Simulation summary

Al2AsGe2PSr4 (Pm, #6) / DFT-PBEsol / formation enthalpy: -0.7 eV atom⁻¹
AgAuCu3In (P-3m1), P-3m1 order with 0% unlike pairs / AM05 (remark: doubtful: it includes the strain energy of another functional's geometry) / formation enthalpy: 0.0 eV atom⁻¹
AgCaO2 (P4/mmm, #123) / TPSS / formation enthalpy: -1.6 eV atom⁻¹
CuPdSr4Zn2 (P-6m2, #187) / HSE06+D3(BJ) / formation enthalpy: -0.2 eV atom⁻¹
MgPd6Ga (P4/mmm) / DFT-PBEsol / formation enthalpy: -0.5 eV atom⁻¹
VS3 (Cmcm) / rVV10 (remark: not the ground state; doubtful: a missing or small moment may come from starting with too little spin, or none) / formation enthalpy: -0.7 eV atom⁻¹
Ag2AlGaS4 (I-42m, #121) / DFT-r2SCAN / formation enthalpy: -0.7 eV atom⁻¹
MgScZr (I4mm, #107) / RPA@r²SCAN / formation enthalpy: 0.0 eV atom⁻¹
MnCoTiSi2 (I-4m2) / DFT-PBEsol / formation enthalpy: -0.5 eV atom⁻¹
C12H18Cd2Cl4N6Te2 (P-1, #2) / PET-OMat-S+D3(BJ) (machine-learned potential) / formation enthalpy: -0.2 eV atom⁻¹
Ga2ScAl3N4P2 (Cm) / N12 / formation enthalpy: -0.6 eV atom⁻¹
Ag3Bi2 (C2/m, #12) / DFT-HSE06 / formation enthalpy: 0.1 eV atom⁻¹